beta-CuI (P-3m1), sheet, 1 monolayer
functional: LDA
hole conductivity effective mass (directional harmonic mean): 0.617 mₑ

Tl2SnFCl5 (I4mm)
functional: PBEsol
hole conductivity effective mass (directional harmonic mean): 0.722 mₑ

Mg4Zr3TiO12 (P-1)
functional: r2SCAN
hole conductivity effective mass (directional harmonic mean): 0.923 mₑ

SnGeS3 (P2_1/c), sheet, 2L
functional: rVV10
hole conductivity effective mass (directional harmonic mean): 0.697 mₑ

InAl4P3Sb2 (R3m)
functional: r2SCAN
hole conductivity effective mass (directional harmonic mean): 0.257 mₑ

AgCuIn2Te4 (I-42m)
functional: r2SCAN
remark: doubtful: the gap is so narrow that the bands may be inverted
hole conductivity effective mass (directional harmonic mean): 0.091 mₑ

RbLiZnTeS (C222_1)
functional: r2SCAN
remark: doubtful
hole conductivity effective mass (directional harmonic mean): 0.792 mₑ

Y2Ag2ZrTiS8 (C2/m)
functional: SCAN
hole conductivity effective mass (directional harmonic mean): 0.390 mₑ
excess enthalpy over a mechanical mixture of Imma YAgZrS4 and Imma YAgTiS4: 3.991 meV atom⁻¹

In4Te3S (Fmm2)
functional: HISS
hole conductivity effective mass (directional harmonic mean): 0.292 mₑ

Fe4Si3Ge5 (C2)
functional: HSE06
hole conductivity effective mass (directional harmonic mean): 0.226 mₑ
excess enthalpy over a mechanical mixture of P42/mnm FeGe2 and P42/mnm FeSi2: 17.15 meV atom⁻¹

PbCd3Se2S2 (Pmm2)
functional: PBEsol
remark: doubtful
hole conductivity effective mass (directional harmonic mean): 1.312 mₑ

WMoSSe3 (Pm), sheet, 1 monolayer
functional: r²SCAN+D3(BJ)
hole conductivity effective mass (directional harmonic mean): 0.509 mₑ

Rb2HgGeSe4 (I-42m)
functional: vdW-DF3-opt2
hole conductivity effective mass (directional harmonic mean): 0.660 mₑ

ScSCl (Pmmn), sheet, 1 monolayer
functional: rev-vdW-DF2
hole conductivity effective mass (directional harmonic mean): 0.440 mₑ

RbAgS3 (C2/c)
functional: r²SCAN+SOC
hole conductivity effective mass (directional harmonic mean): 2.491 mₑ

Al2InGaTeSeS2 (Pm)
functional: AM05
hole conductivity effective mass (directional harmonic mean): 0.755 mₑ